Computed values

According to DFT (LDA), La2SeSO6Cl2 (Pm) (remark: doubtful) has a hole mass (harmonic mean over directions) of 6.872 m_e.